r²SCAN gives a neutral V-on-Ca antisite in Ca2VO3 (Immm) (36-atom cell) a total spin magnetic moment of the cell of 3 μB and a maximum local spin moment of 2.357 μB. HISS gives an atomically thin sheet of Hf2ZrS4Se2 an ionization energy of 7.1 eV. GGA-PBEsol predicts that Ag4Si (P-42_1c) has an a-axis length of 5.414 Å, a lattice parameter c of 5.707 Å, a mass per unit volume of 9.124 g/cm³, a ⟨dNN⟩ of 2.513 Å and a min. internuclear distance of 2.513 Å. r²SCAN gives MnPt2Sn4(0001) surface (R-3m) (9.1 Å film) a surface energy γ of 0.6 J/m2. DFT-LDA predicts that ZrNb4Mn5(110) surface (P4/mmm) (4.3 Å film) has a spin polarisation in the vicinity of the Fermi level of -32.04 % and a maximum local spin moment of 1.547 μB. DFT-LDA predicts that O_N (site 1 of 5) in ordered Hf0.75Ti0.25N (C2/m) (1 in 24) (remark: doubtful: it includes the strain energy of another functional's geometry) has a substitution energy of -1.4 eV. GGA-PBEsol gives CrMnCoSi (F-43m) (remark: doubtful) a compression modulus of 221 GPa. revTPSS predicts that an atomically thin sheet of Sn2PtS5Se (Cm) (1 layer) (remark: doubtful: it includes the strain energy of another functional's geometry) has a formation energy of -0.5 eV atom⁻¹. DFT-LDA predicts that Sn_P in In3GaPSb3 (P1) (1 in 4) (remark: doubtful: it includes the strain energy of another functional's geometry) has a substitution energy of 0.9 eV. r2SCAN+D3(BJ)-ATM gives Mo substituting for Ag in AgAlO2 (P63/mmc) (1 in 8) a calculated E_LUMO − E_HOMO of 0.173 eV. HSE gives Ti5Se4 (I4/m) a DOS within ~0.4 eV of EF of 0.527 states/eV per atom. HISS gives HfZr2Co3(10-10) surface (P-3m1) (7.7 Å film) a DOS within ~0.2 eV of EF of 0.346 states/eV per atom, a spin polarisation in the vicinity of the Fermi level of 23.51 % and a maximum local spin moment of 1.716 μB. GGA-PBEsol predicts that Vac_As⁰ (site 2 of 2) in ordered AlAs0.5Sb0.5 (P3m1) (32-atom cell) has a calculated E_LUMO − E_HOMO of 0.000 eV. r²SCAN predicts that MgRuCoSi(110) surface (F-43m) (12.3 Å film) has a surface energy γ of 1.9 J/m2. GGA-PBEsol gives Ga3Al2P4Sb (Cm) a volume of 22 A^3/atom. SOGGA11 predicts that Pt_Pd (site 4 of 4) in Sc2Pd9Te (P4/mmm) (2.78% Pt) has a DOS within ~0.4 eV of EF of 0.672 states/eV per atom. OFR2 predicts that Vac_N⁰ in Hf6NO (R-3) (32-atom cell, from the pure elements) (remark: doubtful: it includes the strain energy of another functional's geometry) has a formation enthalpy of 4.2 eV. HISS gives GdPd2Si(001) surface (Pnma) (8.3 Å film) a work function φ of 3.6 eV. r²SCAN predicts that a neutral Si vacancy in TcSi (P213) (32-atom cell) has a mean outward relaxation of the nearest neighbours around the defect of -0.035 Å and a maximum displacement of a host atom from its unrelaxed position of 0.100 Å. HSE gives Co_W in tungstia (WO3) (P-42_1m) (1 in 8) a calculated largest energy gap near the Fermi level of 0.895 eV, a calculated E_LUMO − E_HOMO of 0.624 eV, a total spin magnetic moment of the cell of 3 μB and a maximum local spin moment of 1.073 μB. Experiment gives WO3 (P21/c) a band gap of 2.7 eV (n-type). r²SCAN predicts that Nb-site vanadium in Cr3Si-type Nb3Si (1 in 24) has a substitution energy of 0.1 eV. HSEsol predicts that Co2PtNi2 (C2/m) has a calculated band-gap energy of 0.0 eV. MS-B86bl gives O substituting for N (site 1 of 5) in Hf7ZrC3N5 (P3m1) (20% O) a DOS within ~0.4 eV of EF of 0.264 states/eV per atom. HSE gives SrAu2SnS4(010) surface (I222) (15.2 Å film) an ionization energy of 6.0 eV.